Computed values

- Hf2GeSiO8 [Cmm2, No. 35]: r2SCAN harmonic average of the effective mass of holes over crystal directions 2.025 m_e